Computed values

PBE+D3(BJ) run on ordered Hf0.75Zr0.25Se2 (space group P2/m) finished: ΔH_f = -1.34 eV atom⁻¹
GGA-PBEsol run on InHF2 (space group P4/mmm), Ti substituting for In, 1 in 8 (remark: doubtful: it includes the strain energy of another functional's geometry) finished: energy of substitution = -2.94 eV
HSE06@PBE run on BiBr3 (bismuth tribromide) (space group C2/m) finished: calculated largest gap near E_F = 3.533 eV, calculated occupied-unoccupied gap = 3.533 eV
PBE+D3(BJ) run on Sb2Se2Te (space group R3m), isolated sheet, layer count 1 finished: mean nearest-neighbour distance = 2.904 Å, thickness t measured between outermost atomic centres = 6.984 Å, cell length a = 4.084 Å
AM05 run on Ga2AlInO6 (space group R3) (remark: doubtful: it includes the strain energy of another functional's geometry) finished: energy relative to the composition-weighted average of GaAlO3 and GaInO3 in their R32 forms = 1.455 meV atom⁻¹
HSE06@PBE run on Cs3BrI2 (space group P4/mmm) finished: calculated minimum direct band gap = 4.954 eV
GGA-PBEsol run on Pt2Sn3 (space group P63/mmc), (0001) surface, 19.5 Å film finished: E_vac − E_F = 4.00 eV
GGA-PBE run on MgSnSSe (space group R3m), (11-20) facet, d_slab = 5.9 Å (remark: doubtful: it includes the strain energy of another functional's geometry) finished: γ_surf = 0.29 J/m^2
bond-order (force field) run on ordered Cd0.5Zn0.5Te (space group P3m1) finished: V/N = 30.7 Å^3/atom
GGA-PBEsol run on SrCdSbF (space group P4/nmm), (100) facet, d_slab = 6.6 Å finished: E_vac − E_CBM = 3.00 eV
PET-OMAD-S+D3(BJ) (machine-learned potential) run on BiSbSeTe2 (space group R3m), isolated sheet, layer count 1 finished: ΔH_f = -0.07 eV atom⁻¹
LDA run on TaC, (001) film, about 13 Å thick, with Mo for the outermost Ta finished: E_vac − E_F = 4.72 eV